At the r2SCAN meta-GGA level, Sr3AuH5 in Cmcm shows a formation energy of -0.61 eV/atom.
At the r2SCAN meta-GGA level, EuAlGeH in P3m1 shows a density of 5.80 g cm⁻³, an E<sub>hull</sub> (compound itself excluded from the hull) of -62 meV/atom, a cohesive energy of 3.64 eV/atom and a D(E<sub>F</sub>) of 0.02 per eV per atom.
At the DFT (PBE) level, the (102) surface of CsTh2Te6 in Amm2 shows a specific surface energy of 0.23 J/m².
At the r2SCAN+rVV10 level, ZrSnBr<sub>6</sub> in R-3 shows a density of 4.54 g cm⁻³, an E<sub>hull</sub> (compound itself excluded from the hull) of 27 meV/atom and a cohesive energy of 3.57 eV/atom.